Computed values

tetrasulfur tetranitride (space group No. 121) by r2SCAN meta-GGA → net magnetization 0.0 μB per atom
NaCdCl<sub>3</sub> (space group No. 62) by r2SCAN+rVV10 → net magnetization 0.0 μB per atom
dimanganese arsenide (space group No. 129) by r2SCAN+DMFT at 600 K with a fixed double counting, paramagnetic, with an assumed rate for phonons → DMFT resistivity at 600 K 269 uOhm cm, Seebeck coefficient S of the paramagnetic phase at T = 600 K from DMFT -7 μV K⁻¹
orthorhombic perovskite calcium manganate by r2SCAN+U+rVV10 → maximum on-site magnetic moment 2.53 μ_B, magnetization 0.00 T, lowest energy among non-FM spin configurations, referenced to FM -22 meV per magnetic atom [experiment: ordered moment 2.7 μB (perovskite, for Mn, 97% of Mn as Mn4+)]
Cd<sub>2</sub>Sn<sub>2</sub>Bi<sub>3</sub>P (space group No. 5) by r2SCAN+rVV10 → r2SCAN BTE mean free path Λ<sub>50</sub> at 50% thermal conductivity accumulation at 300 K 11.4 nm, four-phonon (4ph) share of scattering among the phonons responsible for heat transport at 300 K from the Peierls–Boltzmann equation in r2SCAN 24.8 %
Ag3Sn2Ge3P6 (space group I-43m) by Boltzmann equation in the hybrid HSE06 → mean fractional phonon linewidth ⟨Γ/ω⟩ at T = 300 K from HSE06 2.8 %
K2TeS2 (space group Cmc21) by a fit to the RPA's screening (on r2SCAN's bands) → screening parameter μ 1.16 Å⁻¹
ErZn<sub>2</sub> (space group No. 74) by isotropic Eliashberg theory in r2SCAN → superconducting transition temperature from isotropic Eliashberg theory 0.4 K
scandium monotelluride (space group No. 194) by r2SCAN meta-GGA → electrical resistivity due to phonon scattering at 300 K in the direction of highest conductivity, calculated with r²SCAN 68.03 uOhm cm
Ni7Ge4 (space group Imm2) by r2SCAN meta-GGA → crystallographic density D<sub>x</sub> 8.80 g/cm^3, energy above the convex hull of competing phases 26 meV/atom, cohesive energy E<sub>c</sub> 4.60 eV per atom, density of states at the Fermi level 0.52 per eV per atom
Ba<sub>2</sub>La<sub>2</sub>O<sub>5</sub> (space group No. 62) by HSE06 hybrid DFT → formation enthalpy -3.0 eV per atom
UIr<sub>2</sub>Ge<sub>2</sub>(100) surface (space group No. 129) by r2SCAN meta-GGA → electron work function 4.3 eV
BaZn2O3 (space group Immm) by r2SCAN meta-GGA → net magnetization 0.0 μB per atom
Y2Pt8B (space group Amm2), (140) surface by r2SCAN meta-GGA → surface energy γ 1.6 J/m2
ZrIrAl<sub>5</sub> (space group No. 123) by r2SCAN meta-GGA → formation enthalpy -0.7 eV per atom
Li<sub>2</sub>SrBi<sub>2</sub> (space group No. 129) by r2SCAN+rVV10, from the Fermi surface → average Drude plasma frequency 4.79 eV